Computed values

α-cristobalite SiO2(101) with 4.9 single silanols per nm², band of the Si-O stretch of OH bonded to Si (mixed with the motion of the slab's own bonds; the higher in wavenumber of 2 such; one mode per cell) at the reacting site before the step O-HfCl3* + O → O-HfOCl2* + Cl (earlier: HfCl4 binds at O-H and loses Cl as HCl), 1.6 nm² cell; rev-vdW-DF2 (remark: not checked against measurements); infrared intensity I⊥ (per cell, field perpendicular to the surface plane): 0.2 km/mol
(0001)-oriented β-Si3N4 with surface concentrations of 6.0 × 10¹⁴ NH2/cm² and 6.0 × 10¹⁴ NH/cm², C atom (in a molecule with no bond to the surface; bonded to 4 C) of intact adsorbed tBuCOOH, coverage 0.67 per nm²; r2SCAN ΔSCF on r2SCAN+rVV10 geometries (remark: its lab check passed, but had no case like this); C 1s binding energy (referenced to the vacuum level of the adsorbate-free surface, calibrated to one measured line): 289.56 eV